Calculated properties

We ran DFT (r2SCAN) on Li2MgHg [F-43m] and found that its intermediate-to-maximum principal plasma frequency ratio is 1.
When Lu2PBr2 [No. 164] is calculated with r2SCAN+rVV10, the intermediate-to-maximum principal plasma frequency ratio is 1.
We ran DFT (r2SCAN) on LuB6 [Pm-3m] and found that its intermediate-to-maximum principal plasma frequency ratio is 1.
When CaAl2TaN4 [No. 164] is calculated with r2SCAN+rVV10, the intermediate-to-maximum principal plasma frequency ratio is 1.
We ran DFT (r2SCAN) on half-Heusler MgNiSb [F-43m] and found that its intermediate-to-maximum principal plasma frequency ratio is 1.